Simulation summary

near-interface V_Ge for HfO<sub>2</sub>/SiO<sub>2</sub> on Si<sub>0.75</sub>Ge<sub>0.25</sub>(001) with the in-plane lattice constant of Si, 3.1 Å into the Si0.75Ge0.25 from interface 4, the lower (001) face of Si0.75Ge0.25 against SiO2, at a site bonded to 2 Ge + 2 Si
functional: HSE06
remark: one site in one model; not converged with the cell's size; this method missed its lab check
trap energy E<sub>T</sub> − E<sub>V</sub> for the -1/-2 transition, with respect to the Si<sub>0.75</sub>Ge<sub>0.25</sub> valence band: 0.66 eV
(-1/-2) charge transition level below the CBM of Si<sub>0.75</sub>Ge<sub>0.25</sub>: 0.25 eV
(-1/-2) charge transition level above the VBM of amorphous HfO<sub>2</sub>: 4.16 eV
E<sub>C</sub> − E<sub>t</sub> (-1/-2, a-HfO<sub>2</sub>): 1.40 eV
(-1/-2) charge transition level above the VBM of amorphous SiO<sub>2</sub>: 4.72 eV
E<sub>C</sub> − E<sub>t</sub> (-1/-2, a-SiO<sub>2</sub>): 2.75 eV

Ge dangling bond (backed by two Si and one Ge) with added OH near the interface of SiO2 on relaxed Si0.75Ge0.25(001), 0.9 Å into the Si0.75Ge0.25 from interface 1
functional: HISS
remark: one site in one model; one charge is only metastable; a lower structure may be missing; the passivant also bonds to other atoms; its rebonding leaves an atom further out short of a bond; the same calculation in HSE06 missed its lab check
trap energy E<sub>T</sub> − E<sub>V</sub> for the +2/+1 transition, with respect to the Si<sub>0.75</sub>Ge<sub>0.25</sub> valence band: -0.09 eV
trap energy E<sub>T</sub> − E<sub>V</sub> for the +2/0 transition, with respect to the Si<sub>0.75</sub>Ge<sub>0.25</sub> valence band: -0.16 eV
trap energy E<sub>T</sub> − E<sub>V</sub> for the +1/0 transition, with respect to the Si<sub>0.75</sub>Ge<sub>0.25</sub> valence band: -0.24 eV

Hf on Si's site near the interface of pseudomorphic Si0.75Ge0.25 on Si(001), 2.1 Å into the Si0.75Ge0.25 from interface 1, at a site bonded to 4 Si
functional: HSE06
remark: one site in one model; one charge is only metastable; includes a wider rearrangement of the stack
trap energy E<sub>T</sub> − E<sub>V</sub> for the +2/0 transition, with respect to the Si<sub>0.75</sub>Ge<sub>0.25</sub> valence band: -0.28 eV
(+2/0) charge transition level below the CBM of Si<sub>0.75</sub>Ge<sub>0.25</sub>: 1.19 eV
thermodynamic transition level ε(+2/0) relative to the Si valence band maximum: -0.02 eV
CTL (+2/0) depth below the Si CBM: 1.14 eV